First-principles data

With DFT-PBE, we obtain for Hf1 O4 V1 in P2$_{1}$ (+1% equibiaxial strain in (010)) a net spin moment of 0.17 μB per atom.